Simulation summary

At the HSE06 hybrid DFT level, Rb2SnBrI3 in #107 shows a computed energy band gap of 1.34 eV.